Computed values

Crystal & Symmetry & Theory & Width of hyperbolic range [eV] & Mean interband ε2 from 800 to 2500 nm \\
\hline
ordered Ta$_{0.5}$Nb$_{0.5}$Pt & Cmmm & r²SCAN & 0.00 & 28 \\
AuPtMg$_{4}$La$_{2}$ & Amm2 & r²SCAN & 0.00 & 34 \\
Zr6PdAl & I4/mmm & r²SCAN & 0.00 & 51 \\
Y$_{2}$LaSe$_{3}$ & Immm & r²SCAN+rVV10 & 0.00 & 6.1 \\
Ga$_{2}$Mg$_{2}$La & I4/mmm & r²SCAN & 0.00 & 38 \\
Y$_{3}$Sb$_{2}$S & Immm & r²SCAN+rVV10 & 0.00 & 3.6 \\
Al$_{2}$InPt$_{5}$Ca$_{2}$ & P4/mbm & r²SCAN & 0.00 & 41 \\
GaIn$_{4}$Mg & C2/m & r²SCAN & 0.00 & 88 \\
Sn$_{3}$Ca$_{2}$ & P4/mbm & r²SCAN & 0.00 & 28 \\
Zn2Ga5Al2 & P-1 & r²SCAN & 0.00 & 91 \\
BiMg$_{5}$ & Cmmm & r²SCAN & 0.00 & 44 \\
Pd$_{3}$Te$_{2}$ & Cmcm & r²SCAN & 0.00 & 39 \\